Calculated properties

We ran r2SCAN on Al at the Ir(111)/β-Si3N4(0001) coincidence interface (1.60 nm² of interface per solute atom, surface cell ratio 25:3, relative rotation 30°, residual Si3N4 strain 3.2% / 3.2%) (remark: not checked against measurements; an idealized interface, with no sites tried inside the Si3N4) and found that its min E_seg vs. substitutional solute in bulk Ir (E_seg < 0: segregation favored) is -0.68 eV. We ran rev-vdW-DF2 on 4L-MoSe2 (AbA/CaC/AcA/CaC) (stacking written from the bottom layer up, anion sites capitalized) (remark: not checked against measurements) and found that its a (constrained to the monolayer lattice constant aML) is 3.294 Å, its layer-layer binding energy per vdW interface is 22.86 meV/Å^2, its electrostatic potential difference (vacuum above minus vacuum below) is 54.7 mV and its out-of-plane 2D polarization (positive upward) is 0.484 pC/m. When the gas-phase reaction RhCl(PF3)2 + H2 → RhH(PF3)2 + HCl is calculated with transition-state theory on PBE0-D3(BJ)//ωB97M-V (remark: not checked against measurements; the saddle lies below the separated products; oxidative addition wasn't searched), the lg(k′/s⁻¹) at 200 °C and 100 Pa coreactant partial pressure, pseudo-first-order is -0.9, the lg(k′/s⁻¹) at 300 °C and 100 Pa coreactant partial pressure, pseudo-first-order is 0.7 and the lg(k′/s⁻¹) at 400 °C and 100 Pa coreactant partial pressure, pseudo-first-order is 1.8. We ran transition-state theory on r2SCAN+rVV10 on the reaction O-H* + Hf(NMe2)4 → O-Hf(NMe2)3* + HNMe2 (Hf(NMe2)4 = tetrakis(dimethylamido)hafnium) at a full inhibitor layer of pivalic acid (bound by tBuCOOH + OH* → C5H9O2* + H2O; 3.3 per nm²) on amorphous HfO2 with 6.7 OH per nm² (1.19 nm² cell, gas at 10 Pa) (remark: not checked against measurements; a surface atom is drawn up, over an unknown barrier; an unconfirmed saddle; one patch of a glass that a learned potential made; with estimated vibrations) and found that its Arrhenius activation energy of the surface reaction starting from the adsorbed state at 250 °C is 2.51 eV, its log10 of the pre-exponential factor for the reaction from the adsorbed state in s⁻¹ at 250 °C is 9.9, its common logarithm of the forward reaction rate coefficient (per second, from the adsorbed state) at 250 °C is -14.3, its log10(k_rev/s⁻¹) at 250 °C is 7.2 and its lg of the reactive collision probability at the surface at 250 °C is -28.4. We ran r2SCAN ΔSCF on r2SCAN+rVV10 geometries on a W atom (in F5W; bonded to 5 F, and to Co of the surface) of reacted WF6 (split into F5W (on Co and Si) and F (on Si)) on clean Si-Co-Si trilayer-terminated CoSi2(111) (surface concentration Γ = 0.91 nm⁻²) (remark: its lab check passed, but had no case like this; its calibration, in a metal, may not carry over; other products may be lower; less sure for a transition metal in a compound) and found that its W 4f7/2 core-level binding energy (CLBE, Fermi-level reference, aligned to one measured peak) is 33.77 eV. When the gas-phase reaction Al(Me-amd)(CH3)2 → Al(Me-amd)(CH3) + CH3 (Me-amd: N,N'-dimethylacetamidinate) is calculated with a collision-limit estimate on PBE0-D3(BJ) with Lindemann falloff (remark: not checked against measurements), the upper-limit log10 k (k in s⁻¹) at 300 °C with 100 Pa of N2 as bath gas is -12.7. We ran HSE06 on Mo on Si's site in Si2ON2 in Cmc21 (with the pure elements as reservoirs) (remark: a hybrid suits this metal reservoir poorly; not checked against measurements) and found that its formation energy in the -2 charge state with the Fermi level at the valence band maximum is 14.90 eV and its formation energy in the -3 charge state with the Fermi level at the valence band maximum is 20.71 eV. We ran r2SCAN with semicore states on an In atom (bonded to 6 O at 2.11 to 2.39 Å) in amorphous indium gallium zinc oxide with an atomic ratio of In:Ga:Zn = 2:1:1 (pristine, quenched model 4) (remark: such values missed their lab check, which had only other elements; a learned potential made the glass; the sign means little, as η is near 1) and found that its indium-115 quadrupolar coupling C_Q is -178 MHz. We ran HSE06 on r2SCAN+rVV10 geometries on P42/nmc-phase ZrO2 whose cation sites are 12.5% Nd and whose O sites are 3.12% vacant, the vacancies compensating the dopant (zero stress, one Zr28Nd4O62 special quasirandom structure (SQS)) (remark: the same calculation in r2SCAN+rVV10 missed its lab check; the polar phase is strongly distorted) and found that its energy difference from the polar Pca2_1 phase, E − E(Pca2_1) is -22.8 meV per formula unit. When a Si atom (in SiH; bonded to H, and to 3 Ru of the surface) of reacted SiH4 (split into SiH2 (on Ru) and 2 × H (on Ru)) on Ru(0001) with a quarter monolayer of atomic oxygen adsorbed at hcp hollows in a (2×2) arrangement (surface concentration Γ = 0.99 nm⁻²) is calculated with RPBE ΔSCF on r2SCAN+rVV10 geometries (remark: its lab check passed, but had no case like this; other products may be lower), the Si 2p3/2 core-level binding energy (CLBE, Fermi-level reference, aligned to one measured peak) is 99.52 eV. When an isolated Ti⁰–Ti⁰ atom pair (CM-frame energies, classical scattering off the repulsive wall of the lowest electronic state found) is calculated with scalar-relativistic r2SCAN (remark: not checked against measurements), the momentum-transport cross section for collisions at 100 eV is 3.05 Å², the momentum-transport cross section for collisions at 300 eV is 1.83 Å², the momentum-transport cross section for collisions at 1000 eV is 0.971 Å² and the momentum-transport cross section for collisions at 3000 eV is 0.460 Å². When F on O's site in amorphous InGaZnO4 of low density (5.24 g/cm³) (at an O site originally bonded to Zn at 2.00 Å, In at 2.04 Å, In at 2.05 Å) is calculated with HSE06 (relaxed in HSE06) (remark: a learned potential made the glass; not checked against measurements; one site in one model), the (+1/-1) defect level below the bottom of the conduction band is -0.45 eV. When interstitial N at the coincidence interface of Al3Sc(111) with Si-terminated 3C-SiC(111) (most favorable segregation site, 1 solute per 1.16 nm², supercell with 4:13 surface cells, rotation angle 13.9°, in-plane strains in SiC of 4.1% and 4.1%) is calculated with r2SCAN (remark: an idealized interface, with no sites tried inside the SiC), the shortest N-Si distance from the solute is 1.73 Å, the shortest N-Al distance from the solute is 1.85 Å, the shortest N-Sc distance from the solute is 2.10 Å, the net Bader charge of the N solute is -2.42 e and the site volume of the N solute from Voronoi tessellation is 10.7 Å3. When the etch step (*O)3Si(CH3) + HF(g) → (*O)3SiF + CH4(g) (HF replacing CH3) on amorphous SiO2 with 4.1 Si-CH3 per nm² (at the Si that starts bonded to O at 1.61, O at 1.64, O at 1.66 and C at 1.84 Å, whose 1.84 Å bond breaks, 1.45 nm² cell) is calculated with transition-state theory on HSE06-D3(BJ)//r2SCAN+rVV10 (remark: r2SCAN+rVV10 missed its lab check on barriers; may include the release of crowding strain; one patch of a glass that a learned potential made; one site of one small amorphous model), the decadic logarithm of the barrier-crossing frequency per vacant site in s⁻¹ from the gas at 1 Torr and 25 °C is -25.7, the decadic logarithm of the barrier-crossing frequency per vacant site in s⁻¹ from the gas at 1 Torr and 250 °C is -13.6, the decadic logarithm of the barrier-crossing frequency per vacant site in s⁻¹ from the gas at 1 Torr and 600 °C is -7.2, the log10 k (k in s⁻¹, reaction from the adsorbed state, 25 °C) is -22.6, the log10 k (k in s⁻¹, reaction from the adsorbed state, 250 °C) is -8.0 and the log10 k (k in s⁻¹, reaction from the adsorbed state, 600 °C) is -0.2. When atomic N adsorbed on fluorinated monoclinic ZrO2(-111), with 18.0 F per nm² (at an adsorbate coverage of 0.75 per square nanometre) is calculated with r2SCAN+rVV10 (remark: distant slab atoms move, so it may depend on the cell's size; the surface is metastable, as it has a lower form; a bond of the surface opens), the adsorption-induced deformation energy of the surface is 2.30 eV, the interaction energy (E_int) of the distorted fragments, adsorbate and surface is -3.02 eV, the dispersion component of the adsorption energy from the nonlocal correlation functional is -0.01 eV, the ΔZPE of adsorption is 0.11 eV and the highest adsorbate harmonic frequency is 1152 cm^-1. We ran rev-vdW-DF2 on r2SCAN+rVV10 geometries on Li adatom on free-standing single-layer 1H-MoS2 with a 21.8° tilt boundary of 5- and 7-fold rings containing Mo-Mo bonds (remark: not checked against measurements) and found that its energy barrier for passing through the monolayer from the landing site is 1.89 eV.